amorphous Ga₂O₃ (a-Ga₂O₃), O atom (bonded to 3 Ga at 1.84 to 1.87 Å), melt-quench model no. 8, without defects
functional: HSE06 on r²SCAN geometries
remark: such values missed their lab check; a learned potential made the glass
NQCC C_Q for ¹⁷O: 4.21 MHz